A neutral Mn vacancy in MnCu3Te4 [P-43m] (32-atom cell) was studied in r2SCAN meta-GGA, where its mean outward shift of the defect site's first shell of neighbours equals -0.071 Å and its largest shift of a host atom equals 0.216 Å. Within r2SCAN meta-GGA, neutral Vac_Pd (site 3 of 4) in Nb2Pd9V [No. 123] (simulation box of 24 atoms) is found to have a mean outward shift of the defect site's first shell of neighbours of -0.042 Å and a largest shift of a host atom of 0.072 Å. Neutral V_Si in AlBaSi2Zn [No. 119] (simulation box of 25 atoms) was studied in r2SCAN meta-GGA, where its mean outward shift of the defect site's first shell of neighbours equals 0.022 Å and its largest shift of a host atom equals 0.153 Å. A neutral Sn vacancy in Mg7InSn2 [I4/mmm] (30-atom cell) was studied in r2SCAN meta-GGA, where its mean outward shift of the defect site's first shell of neighbours equals -0.219 Å and its largest shift of a host atom equals 0.253 Å.